DFT results

r2SCANh predicts that InGa6P4Sb3 (Cm) has a theoretical smallest direct gap of 0.837 eV and a median energy of the optical transitions of 4.360 eV.
r2SCAN gives Cd₃Hg₂S₃Te₂ (I4̄m2, no. 119) a lowest optical phonon at the zone centre (negative if imaginary) of 14.58 cm⁻¹.
r2SCAN predicts that CaRuO₃ (P6₃/mmc, no. 194) has a formation energy of -1.92 eV per atom.
r2SCAN predicts that MgRhF₆ (P3̄, no. 147) has a density of states within about 0.4 eV of the Fermi level of 0.500 states/eV per atom, a spin polarisation near the Fermi level of -78.97 %, a largest spin moment on one atom of 0.615 μB and an energy relative to the R-3 order of 173.3 meV/atom.
PET-OMat-S (machine-learned potential) gives Rh₇Cd (Fm3̄m, no. 225) a volume of 14.7 Å³ per atom.
PBEsol predicts that PuPd₂Si₂ (I4/mmm, no. 139) ((110) in-plane biaxial strain of +2.4%) has a volume of 16.9 Å³ per atom.
rMS-RPBEl predicts that ordered ScAs₀.₅Sb₀.₅ (R3̄m, no. 166) (remark: doubtful: it includes the strain energy of another functional's geometry) has an energy relative to the P4/mmm order of -49.17 meV/atom.
EV93 gives AgSeO₃ (P2₁/m, no. 11) (keeping the AgTeO₃ lattice) (remark: doubtful) a hole mass (harmonic mean over directions) of 3.920 m_e.
TM predicts that Sc₃CoMn₂ (P4/mmm, no. 123) has a net magnetic moment of 0.70 μB per atom.
PET-MAD-S 1.6 (machine-learned potential) gives AuSnSb (P2₁3, no. 198) a longitudinal speed of sound in a polycrystal of 3.520 km/s, a transverse speed of sound in a polycrystal of 1.634 km/s and an elastic Debye temperature of 187.5 K.
r2SCAN+D3(BJ) gives SiI₃At (Pmn2₁, no. 31) (4 GPa) a volume of 34.5 Å³ per atom.
vdW-DF2 gives Y₈ON (C2, no. 5) ((010) in-plane biaxial strain of +1.5%) a density of states within about 0.2 eV of the Fermi level of 1.324 states/eV per atom.